First-principles data

CrMnSi₂ in Pmn2₁; GGA-PBEsol; volume: 11.6 Å³/atom
Hg2SeS in P-4m2; rev-vdW-DF2; volume: 28.7 Å³/atom